DFT results

ZnF$_2$(110) with an extra ZnF$_2$ formula unit, ligand transfer F* + BCl3 → Cl* + BFCl2, which hands Cl to the added Zn atom (originally bonded to 5 F), 1.65 nm² surface cell by transition-state theory on rev-vdW-DF2//r²SCAN+rVV10 (remark: r2SCAN+rVV10 missed its lab check on barriers; the products lie above the transition state) → lg(k/s⁻¹) at 150 °C, reactant already adsorbed 11.9
F-covered Ru(10$\bar{1}$0) (4.4 F atoms per nm² on the terrace), etch step *RuO3 + *F → RuO3F(g) (the Ru is an adatom, and takes F from the terrace), 0.92 nm² surface cell by transition-state theory on RPBE//r²SCAN+rVV10 (remark: not checked against measurements; its electronic state is in doubt; r2SCAN+rVV10's magnetism here may be an artefact; the products lie above the transition state; the saddle may be that of another motion) → log10 of the rate constant for crossing the barrier (in s⁻¹) at 25 °C 10.6, log10 of the rate constant for crossing the barrier (in s⁻¹) at 250 °C 11.5, log10 of the rate constant for crossing the barrier (in s⁻¹) at 600 °C 12.0
amorphous Si3N4 with 4.3 NH2 and 4.3 NH per nm², reaction NH2* + H2S → SH* + NH3 (surface group's replacement), 1.16 nm² supercell by transition-state theory on r²SCAN+rVV10 (remark: not checked against measurements; a higher saddle may lie on the way; its edge-sharing tetrahedra may be unusually reactive; one patch of a glass that a learned potential made) → lg(k/s⁻¹) for passage over the barrier from the adsorbed state at 300 °C 2.2, lg(k/s⁻¹) for passage over the barrier from the adsorbed state at 400 °C 3.6
low-cristobalite SiO$_2$(101) carrying 4.9 single (Q³) SiOH groups per 100 Å², reaction O-GeCl3* + H2O → O-GeCl2(OH)* + HCl (co-reactant's ligand exchange; following O-H* + GeCl4 → O-GeCl3* + HCl; the grafted Ge is bonded to one O of the surface), 1.63 nm² supercell by transition-state theory on HSE06-D3(BJ)//r²SCAN+rVV10 with a ωB97M-V cluster correction (remark: r2SCAN+rVV10 missed its lab check on barriers) → lg(k/s⁻¹) for passage over the barrier from the adsorbed state at 300 °C 3.1, lg(k/s⁻¹) for passage over the barrier from the adsorbed state at 400 °C 4.2
bare Si$_{0.5}$Ge$_{0.5}$(100) with buckled dimers (p(2×2)), etch step (*Ge)(*GeCl)(*Si)SiCl → (*Ge)(*Si)SiCl2 + *Ge (Cl moving from its neighbour; once the site has reacted with 1 Cl2), 1.22 nm² surface cell by transition-state theory on RPBE//r²SCAN+rVV10 (remark: r2SCAN+rVV10 missed its lab check on barriers; one random arrangement of the alloy) → log10(k/s⁻¹) for barrier crossing at 25 °C -8.8, log10(k/s⁻¹) for barrier crossing at 250 °C 0.5, log10(k/s⁻¹) for barrier crossing at 600 °C 5.5
(111)A-oriented GaAs with a clean 2×2 surface, reaction AsH2C(CH3)3(g) → AsHC(CH3)3* + H* (dissociative adsorption; AsHC(CH3)3 goes to the Ga atom and H to the As atom) at two bonded surface atoms (bare Ga and bare As), 1.66 nm² surface cell by transition-state theory on HSE06-D3(BJ)//r²SCAN+rVV10 (remark: r2SCAN+rVV10 missed its lab check on barriers) → common logarithm of the rate constant in s⁻¹ for the adsorbed reactant to cross the barrier at 400 °C 4.4, common logarithm of the rate constant in s⁻¹ for the adsorbed reactant to cross the barrier at 550 °C 5.9, common logarithm of the rate constant in s⁻¹ for the adsorbed reactant to cross the barrier at 700 °C 7.0
hydroxylated monoclinic ZrO2(-111), with 4.5 bridging OH per nm², reaction O-H* + AlMe2(OiPr) → O-AlMe(OiPr)* + CH4 (first ligand exchange), 1.33 nm² cell by transition-state theory on r²SCAN+rVV10 (remark: this method missed its lab check on barriers) → lg(k/s⁻¹) for passage over the barrier from the adsorbed state at 100 °C 5.7, lg(k/s⁻¹) for passage over the barrier from the adsorbed state at 200 °C 7.3, lg(k/s⁻¹) for passage over the barrier from the adsorbed state at 300 °C 8.3, lg(k/s⁻¹) for passage over the barrier from the adsorbed state at 400 °C 9.1
clean Cu(111), reaction CCTBA → CO* + C11H10Co2O5* (dissociative adsorption), 0.88 nm² surface cell by transition-state theory on rev-vdW-DF2//r²SCAN+rVV10 (remark: r2SCAN+rVV10 missed its lab check on barriers) → common logarithm of the rate constant in s⁻¹ for the adsorbed reactant to cross the barrier at 100 °C 9.9, common logarithm of the rate constant in s⁻¹ for the adsorbed reactant to cross the barrier at 200 °C 10.5, common logarithm of the rate constant in s⁻¹ for the adsorbed reactant to cross the barrier at 300 °C 10.9, common logarithm of the rate constant in s⁻¹ for the adsorbed reactant to cross the barrier at 400 °C 11.2